crystal & system & theory & remark & result \\
\hline
amorphous HfO2 surface bearing 6.7 OH groups per nm² & reaction O-H* + HfCp(NMe2)3 → O-Hf(C5H5)(NMe2)2* + HNMe2 (HfCp(NMe2)3 = (cyclopentadienyl)tris(dimethylamido)hafnium) at a full inhibitor layer of ethanol (bound by EtOH + OH* → C2H5O* + H2O; 5.9 per nm²), A = 1.19 nm² per cell & optB88-vdW//r²SCAN+rVV10 & not checked against measurements; a surface atom is drawn up, over an unknown barrier; an unconfirmed saddle; one patch of a glass that a learned potential made & ΔE_TS (vs. separated reactants) 1.41 eV; activation energy E_a referenced to the adsorbed state 2.47 eV; transition-state energy difference between the inhibited and uninhibited surfaces (inhibited − uninhibited, each at its best site) 3.14 eV \\
amorphous TiO2 surface bearing 4.1 OH groups per nm² & reaction O-[C6H11]* + MoCl5 → O-MoCl4* + [C6H11]Cl at a full inhibitor layer of 3-hexyne (bound by hexyne + H* → C6H11*; 2.7 per nm²), less one molecule per cell,, A = 1.46 nm² per cell & optB88-vdW//r²SCAN+rVV10 & not checked against measurements; an unconfirmed saddle; one patch of a glass that a learned potential made & ΔE_TS (vs. separated reactants) -0.02 eV; activation energy E_a referenced to the adsorbed state 1.34 eV \\
amorphous Si3N4 with 4.3 NH2 and 4.3 NH per nm² & reaction N-H* + WCl5 → N-WCl4* + HCl, 1.16 nm² cell & rev-vdW-DF2//r²SCAN+rVV10 & r2SCAN+rVV10 missed its lab check on barriers; its edge-sharing tetrahedra may be unusually reactive; one patch of a glass that a learned potential made; other bonds change too; the slab has a lower form & ΔE_TS (vs. separated reactants) -1.31 eV \\
bare (110) face of molybdenum & reaction TiCl4 → TiCl2* + Cl* + Cl* (in which further bonds part too), A = 1.12 nm² per cell & r²SCAN+rVV10 & this method missed its lab check on barriers; a higher saddle may lie on the way; an unconfirmed saddle; the saddle may be that of another motion & ΔE_TS (vs. separated reactants) -4.06 eV; largest local barrier along the path, from an on-path minimum 0.00 eV \\
bare (110) face of tungsten & reaction [C5H7O2]* + Mo(NMe2)4 → NMe2* + [C5H7O2]Mo(NMe2)3* (Mo(NMe2)4 = tetrakis(dimethylamido)molybdenum) at a full inhibitor layer of acetylacetone (enol) (bound by Hacac → C5H7O2* + ½ H2; 2.7 per nm²), A = 1.48 nm² per cell & rev-vdW-DF2//r²SCAN+rVV10 & not checked against measurements; from a constrained structure, not a true saddle & ΔE_TS (vs. separated reactants) 3.82 eV; activation energy E_a referenced to the adsorbed state 4.48 eV \\
amorphous SiO2 with 4.1 OH per nm² & reaction O-H* + Ru(EtCp)2 → O-Ru(EtCp)* + EtCpH (Ru(EtCp)2 = bis(ethylcyclopentadienyl)ruthenium) at a full inhibitor layer of butyl(dimethylamino)dimethylsilane (bound by SiMe2(nBu)(NMe2) + H* → SiC6H15* + C2H7N; 2.1 per nm²), 1.45 nm² cell & optB88-vdW//r²SCAN+rVV10 & not checked against measurements; an unconfirmed saddle; one patch of a glass that a learned potential made; the slab has a lower form & ΔE_TS (vs. separated reactants) 1.49 eV; activation energy E_a referenced to the adsorbed state 2.47 eV \\
amorphous Al2O3 surface bearing 7.2 OH groups per nm² & reaction Mo(CO)6 → Mo(CO)5* + CO at a full inhibitor layer of benzotriazole (bound by benzotriazole + OH* → C6H4N3* + H2O; 3.6 per nm²), A = 1.11 nm² per cell & rev-vdW-DF2//r²SCAN+rVV10 & not checked against measurements; from a constrained structure, not a true saddle; one patch of a glass that a learned potential made; the slab has a lower form & ΔE_TS (vs. separated reactants) 5.55 eV; activation energy E_a referenced to the adsorbed state 6.03 eV \\
m-ZrO2(-111) hydroxylated with 4.5 bridging OH nm⁻² & reaction O-H* + HfCl4 → O-HfCl3* + HCl at a full inhibitor layer of acetylacetone (enol) (bound by Hacac + OH* → C5H7O2* + H2O; 3.0 per nm²), less one molecule per cell,, A = 1.33 nm² per cell & r²SCAN+rVV10 & not checked against measurements; a lower path may exist; the reference layer relaxed to a lower form; the top may be a constrained point on the way into the layer & ΔE_TS (vs. separated reactants) -1.15 eV; transition-state energy difference between the inhibited and uninhibited surfaces (inhibited − uninhibited, each at its best site) 1.21 eV \\
bare (0001) face of ruthenium & reaction Hf(NEtMe)4 → C12H31HfN4* + H* (by C-H scission; Hf(NEtMe)4 = tetrakis(ethylmethylamido)hafnium) at a full inhibitor layer of trimethoxy(propyl)silane (bound by Si(nPr)(OMe)3 → SiC6H15O3* + ½ H2; 1.9 per nm²), less one molecule per cell,, A = 1.57 nm² per cell & r²SCAN+rVV10 & not checked against measurements & ΔE_TS (vs. separated reactants) -1.40 eV; activation energy E_a referenced to the adsorbed state 0.90 eV; transition-state energy difference between the inhibited and uninhibited surfaces (inhibited − uninhibited, each at its best site) 2.06 eV; reaction energy with the products still adsorbed, referenced to the separated reactants -2.24 eV \\
bare TiN(100) surface & reaction [C4H9S]* + WCl5 → Cl* + [C4H9S]WCl4 at a full inhibitor layer of butanethiol (bound by BuSH → C4H9S* + ½ H2; 5.6 per nm²), less one molecule per cell,, A = 1.78 nm² per cell & optB88-vdW//r²SCAN+rVV10 & not checked against measurements; from a constrained structure, not a true saddle; the reference layer relaxed to a lower form; the top may be a constrained point on the way into the layer & ΔE_TS (vs. separated reactants) 0.09 eV \\
SiBCN (amorphous, 8 at% H, model formula Si28B24N54C8H10) & reaction B-C + H2O → B-OH + H-C of one molecule with one B-C bond, lowest obtained in a survey of bonds of the same type & r²SCAN on r²SCAN+rVV10 geometries & barely checked against measurements; the glass is a bond-switching model; this glass's gap and easiest reactions may be those of defects; probably about 0.2 eV too low, to judge by coupled cluster on molecules; the molecule may have easier ways to react & E_TS (vs. free gas + empty glass) 0.13 eV \\